First-principles data

The Lu_Hf defect in monoclinic HfO2 (overall spin moment 1 μB when the defect charge is 0, 0 μB when it is -1) was studied in DD-r²SCAN (remark: the same atoms are lower as another defect; the host also self-traps holes; such values missed their lab check), where its vertical photoionisation energy for hole release from charge state 0 equals 2.32 eV.